Computed values

With DFT-PBEsol, we obtain for Sc3AlN4 (I4/mmm) (remark: without LO-TO splitting) a maximum zone-center phonon frequency (no LO-TO splitting) of 596 cm⁻¹. With SCAN, we obtain for cubic Sr2TiFeO6 (Fm-3m) (-1.5% strain applied along the [110] axis) (remark: doubtful: the run may have ended in a false, metastable or unconverged electronic or spin state) a total magnetic moment per atom of 0.20 μ_B/atom. Calculations on orthorhombic cesium peroxide (CsO) (Immm) with HSE06@PBE yield a computed VBM–CBM gap of 3.44 eV. With DFT-PBEsol, we obtain for rhombohedral CsCdAs3O6 (R3) a volumetric mass density of 4.296 g/cm3, an average nearest-neighbor distance of 1.907 angstrom, an a-axis length of 9.737 angstrom, a lattice parameter c of 7.995 angstrom and a ⟨d_NN⟩ (As site, 2-fold coordination) of 1.765 angstrom. With DFT-PBEsol, we obtain for LiAgPbN2 (P-4m2) an a-axis length of 3.836 angstrom, a lattice parameter c of 5.021 angstrom, a volumetric mass density of 7.865 g/cm3 and an average nearest-neighbor distance of 2.253 angstrom. With PBEsol+D3(BJ), we obtain for cubic Li8S3O (Pm-3m) a computed VBM–CBM gap of 3.00 eV. With DFT-PBE, we obtain for orthorhombic SnGe9 (Imm2) a volume of 25.1 A^3/atom. Calculations on hexagonal Li2V3TeO8 (P6_3mc) with DFT-r2SCAN yield a total magnetic moment per atom of 0.00 μ_B/atom.